Within PBE, MoCoCu2 (space group Amm2) is found to have a density of states within about 0.2 eV of the Fermi energy of 0.866 states/eV per atom, a spin polarization around the Fermi energy of -19.81 % and a largest local magnetic moment (spin contribution) of 0.566 μ_B.

Within r²SCAN, Y2TaNbO8 (space group P2) (pressurized to 4 GPa) (remark: doubtful: the k-points may have missed a band edge, or a crossing of bands) is found to have a CBM effective mass of 3.84 m0.

Within PBEsol, HfZr2SnO8 (space group I-42m) is found to have a D_calc of 7.526 g/cm3, an average nearest-neighbour interatomic distance of 2.040 Å, a lattice parameter a of 5.071 Å, a lattice constant c of 10.43 Å and an average distance from the Sn site to its 4 nearest neighbors of 1.986 Å.

Within PET-MAD-S 1.6+D3(BJ) (machine-learned potential), an ultrathin sheet of HfZrN2Br2 (uniaxial strain of +3% in the sheet plane, transverse to the shortest primitive vector) is found to have a total energy per atom referenced to zero strain of 6.501 meV/atom and a uniaxial membrane stress (negative in compression) of 3.662 N/m.